Calculated properties

According to PBE, In2Al2P3As (R3m) (-3.6% biaxial strain in the (0001) plane) has a lattice constant a of 3.944 Å, a lattice constant c of 40.88 Å, a density of 4.083 g/cm³, a mean distance to the nearest neighbour of 2.411 Å, a shortest distance from As to its first shell of neighbours of 2.439 Å and a longest distance from As to its first shell of neighbours of 2.649 Å.

According to LDA, 2H-SnS2 (P-3m1) has a shear modulus (Hill average) of 25.57 GPa, a Young's modulus (Hill average) of 63.71 GPa, an elastic constant C11 of 131.9 GPa, an elastic constant C12 of 36.01 GPa and an elastic constant C13 of 22.35 GPa.

According to PBE, NaHgP (P63mc) has a lowest optical phonon at the zone centre (negative if imaginary) of 20.81 cm⁻¹.

According to SevenNet-0 (machine-learned potential), GaBSF4 (F-43m) (remark: without LO-TO splitting) has a highest zone-center phonon frequency of 1020 cm-1.